gaseous GaMe2I, name: iododimethylgallium by ωB97X-D3(BJ) -> Ga–C distance (center to ligand) 1.956 Å, interatomic distance d(Ga-I) 2.494 Å, C–Ga–C angle 131 °, θ_C-Ga-I 114 °